Simulation summary

DFT-HSE06 gives monoclinic MgZn4HgSe4Te2 (space group Cm) (remark: doubtful: it includes the strain energy of another functional's geometry) an excess enthalpy over a mechanical mixture of P31m MgZn5Se4Te2 and P31m MgHg5Se4Te2 of 6.130 meV atom⁻¹.